the surface step HCOOH* + O* → HCOO* + OH* on an Mo(110) slab carrying 6.2 preadsorbed O atoms per nm² (1.12 nm² cell) was studied in harmonic transition-state theory on optB88-vdW//rev-vdW-DF2 (remark: the same calculation in rev-vdW-DF2 missed its lab check on clean surfaces' barriers; the layer rearranges into a higher form than its reference, and a lower one may exist), where its common logarithm of the rate constant of the forward reaction in s⁻¹ per site, at 200 °C and unit coverages equals 11.4, its common logarithm of the rate constant of the forward reaction in s⁻¹ per site, at 300 °C and unit coverages equals 11.6 and its common logarithm of the rate constant of the forward reaction in s⁻¹ per site, at 400 °C and unit coverages equals 11.8.
Within harmonic transition-state theory on optB88-vdW//rev-vdW-DF2, the decomposition (CH3)2NNH2* → N(CH3)2* + NH2* at 1.9 (EtCp) nm⁻² precoverage on Ir(111) (1.61 nm² cell) (remark: the same calculation in rev-vdW-DF2 missed its lab check on clean surfaces' barriers; may be too fast, as any rise to the separated fragments isn't counted) is found to have a log10(kf/s⁻¹) at 200 °C of 10.5, a log10(kf/s⁻¹) at 300 °C of 10.8 and a log10(kf/s⁻¹) at 400 °C of 11.0.
Within harmonic transition-state theory on rev-vdW-DF2, the reaction Rh(acac)(cod)* + O* → Rh(cyclo[CH2CH2CHCHCH2CHCHCH])(acac)* + OH* on Rh(211) precovered with 7.9 O per nm² (1.78 nm² cell, acac: acetylacetonate, cod: 1,5-cyclooctadiene) (remark: this method missed its lab check on clean surfaces' barriers; the surface itself rearranges; the layer rearranges into a higher form than its reference, and a lower one may exist; may be too fast, as any rise to the separated fragments isn't counted) is found to have a common logarithm of the rate constant of the forward reaction in s⁻¹ per site, at 200 °C and unit coverages of -4.3, a common logarithm of the rate constant of the forward reaction in s⁻¹ per site, at 300 °C and unit coverages of -1.2 and a common logarithm of the rate constant of the forward reaction in s⁻¹ per site, at 400 °C and unit coverages of 1.0.
*CH3CH(CH3)OH → *CH3CH(CH3)O + *H on CH2CHCH2*-precovered Ru(0001), 2.9 CH2CHCH2* nm⁻² (1.02 nm² cell) was studied in harmonic transition-state theory on rev-vdW-DF2 (remark: this method missed its lab check on clean surfaces' barriers; may be too fast, as any rise to the separated fragments isn't counted), where its log10(kf/s⁻¹) at 200 °C equals 9.9, its log10(kf/s⁻¹) at 300 °C equals 10.4 and its log10(kf/s⁻¹) at 400 °C equals 10.8.